First-principles data

polar Pca2_1 Hf₀.₅Zr₀.₅O₂(001) slab between the O faces of two RuO₂(100) electrodes shorted together, 8 cation planes thick, ordered alloy, rutile RuO2 strained to fit the film, abrupt single-domain model, polarization counted from cubic fluorite, with 1/2 O removed for each outermost cation at its top interface, polarized away from the top interface, planes counted from the interface that the polarization points away from / r²SCAN+rVV10 (remark: not checked against measurements) / mean net Bader charge on the cations of cation layer 7: 2.66 e / mean net Bader charge on the cations of cation layer 8: 2.61 e
short-circuited Ru(0001)/Hf₀.₅Zr₀.₅O₂(001)/Ru(0001) capacitor with a polar Pca2_1 film, 8 cation planes thick, ordered alloy, hcp Ru strained to fit the film, abrupt single-domain model, polarization counted from cubic fluorite, polarized from bottom to top, with one O vacancy in the outermost layer at the top interface, one per 79 Å², neutral cell, planes counted from the interface that the polarization points away from / r²SCAN+rVV10 (remark: not checked against measurements; the electrode is strained by up to 5.9%) / mean net Bader charge on the cations of cation layer 7: 2.67 e / mean net Bader charge on the cations of cation layer 8: 2.36 e
a shorted capacitor of polar (Pca21) Hf0.5Zr0.5O2 (001) between TaC(001) electrodes, 8 cation planes thick, ordered alloy, rock-salt TaC strained to fit the film, abrupt single-domain model, polarization counted from cubic fluorite, planes counted from the interface that the polarization points away from / r²SCAN+rVV10 (remark: not checked against measurements; the electrode is strained by up to 5.3%) / mean net Bader charge on the cations of cation layer 7: 2.66 e / mean net Bader charge on the cations of cation layer 8: 2.46 e
polar Pca2_1 HfO₂(001) slab between the Ti faces of two TiN(111) electrodes shorted together, 8 cation planes thick, rock-salt TiN strained to fit the film, abrupt single-domain model, polarization counted from cubic fluorite, with 1/2 O removed for each outermost cation at its top interface, polarized toward the top interface, planes counted from the interface that the polarization points away from / r²SCAN+rVV10 (remark: not checked against measurements) / mean net Bader charge on the cations of cation layer 7: 2.62 e / mean net Bader charge on the cations of cation layer 8: 1.47 e
polar Pca2_1 ZrO₂(001) slab between the Ti faces of two TiN(111) electrodes shorted together, 8 cation planes thick, rock-salt TiN strained to fit the film, abrupt single-domain model, polarization counted from cubic fluorite, with 1/2 N added for each outermost cation at its top interface, polarized away from the top interface, planes counted from the interface that the polarization points away from / r²SCAN+rVV10 (remark: not checked against measurements) / mean net Bader charge on the cations of cation layer 7: 2.64 e / mean net Bader charge on the cations of cation layer 8: 1.91 e